Ti2MoCu in Fm-3m, cubic, neutral missing Ti atom (v_{Ti}), pure-element reservoirs, 32-atom supercell; PBEsol; ΔE_f 3.1 eV
MnPd5 in Amm2, orthorhombic, neutral missing Pd atom (v_{Pd}) (site 3 of 3), 36-site supercell, μ_Pd at the Pd-rich limit; SevenNet-0 (machine-learned potential); ΔE_f 1.0 eV
Ga2Al6N7P in P3m1, trigonal, neutral missing N atom (v_{N}) (site 6 of 7), pure-element reservoirs, 48-atom supercell; r2SCAN; ΔE_f 5.7 eV
LaYBC2 in I4mm, tetragonal, neutral B antisite on the C site (B_{C}) (site 2 of 2), pure-element reservoirs, 25-atom supercell; HSE06 (remark: doubtful: it includes the strain energy of another functional's geometry); ΔE_f 0.3 eV